Simulation summary

[r2SCAN] CaCu4In2Sn (R-3m, rhombohedral): E_f = -0.1 eV/atom
[LDA] ScPdGa (P-62m) (remark: doubtful: it includes the strain energy of another functional's geometry): E_f = -0.9 eV/atom
[PET-OMAD-S (machine-learned potential)] GaAlBi2 (Ama2, orthorhombic): E_f = 0.1 eV/atom
[r2SCAN] ZnHfO3 (Amm2, orthorhombic): E_f = -2.5 eV/atom
[PBEsol] MAX-phase V2GaC: E_f = -0.6 eV/atom
[r2SCAN+rVV10] Be3HgZn3Te7 (R3m) (remark: doubtful: it includes the strain energy of another functional's geometry): E_f = -0.4 eV/atom
[PBEsol] NaYIn2Br6 (R3): E_f = -1.4 eV/atom
[LAK] MgMnFe2N (P4/mmm, tetragonal) (remark: doubtful: it relaxed to a cell whose proportions differ from the given one's by over 8%): E_f = 0.0 eV/atom
[PBEsol] Lu3MnFeSb3O14 (R-3m, rhombohedral) (remark: not the ground state): E_f = -2.2 eV/atom
[r2SCAN] NiAgAu2In2 (P3m1): E_f = -0.1 eV/atom
[HSE06] Zr4Ni4Si3Ge (Pm, monoclinic): E_f = -1.0 eV/atom
[SCAN] SrMnF6 (P312, trigonal): E_f = -3.3 eV/atom
[SG4] Sb2S7 (P-1) (remark: doubtful: it includes the strain energy of another functional's geometry): E_f = 0.1 eV/atom
[rev-vdW-DF2] Ca2MnI6 (R-3, rhombohedral): E_f = -1.5 eV/atom
[rev-vdW-DF2] TiBi2AlO6 (R3, rhombohedral) (remark: doubtful: it includes the strain energy of another functional's geometry): E_f = -2.3 eV/atom
[r2SCAN] Co2B3 (P63/mmc): E_f = 0.0 eV/atom
[PBEsol] Sn5HgSe6 (C2/m): E_f = -0.4 eV/atom
[WC] CoAu5Al2Bi2 (P3m1) (remark: doubtful: it includes the strain energy of another functional's geometry): E_f = 0.1 eV/atom
[PET-OMAD-S (machine-learned potential)] Lu3In3Se2S4 (P1, triclinic): E_f = -1.2 eV/atom
[PBEsol] Cu6AlGaPtO8 (F-43m, cubic): E_f = -0.7 eV/atom
[r2SCAN] In4SnSb2Se (Ama2, orthorhombic): E_f = -0.3 eV/atom
[SevenNet-0 (machine-learned potential)] Ca2InGaN2 (P4mm, tetragonal): E_f = -0.6 eV/atom
[PBEsol] Ni5AgCu4In2 (Cm, monoclinic): E_f = 0.0 eV/atom
[LDA] Chevrel-phase Mo3Te4 (remark: doubtful: it includes the strain energy of another functional's geometry): E_f = -0.3 eV/atom
[HSE06] Ga4Al3Sb2As5 (R3m, rhombohedral) (remark: doubtful: it includes the strain energy of another functional's geometry): E_f = -0.4 eV/atom
[r2SCAN] Ag7Cu (I4/mmm, tetragonal): E_f = 0.0 eV/atom
[BEEF-vdW] Au3Ge (Pmmn, orthorhombic) (remark: doubtful: it includes the strain energy of another functional's geometry): E_f = 0.1 eV/atom
[r2SCAN] Ta2MoPt (P4/mmm): E_f = -0.4 eV/atom
[AM05] W3Si4 (I4/mmm, tetragonal) (remark: doubtful: it includes the strain energy of another functional's geometry): E_f = -0.4 eV/atom
[MS-PBEl] CsInBiH (P3m1, trigonal): E_f = -0.2 eV/atom
[r2SCAN] TiTa2MoO6 (R3, rhombohedral) (remark: doubtful: it includes the strain energy of another functional's geometry): E_f = -2.4 eV/atom
[rev-vdW-DF2] NaCl-type SnSe, starting from the halite prototype: E_f = -0.5 eV/atom [experimental value: SnSe (Pnma): formation enthalpy -91 kJ/mol]